First-principles data

reactant complex (RC) for the abstraction AlCl₃(g) + H(g) → AlCl₂(g) + HCl(g), doublet state / r²SCAN-D4//ωB97X-D3(BJ) (remark: not checked against measurements) / enthalpy at 298 K with respect to the infinitely separated reactants: -26.1 kJ mol⁻¹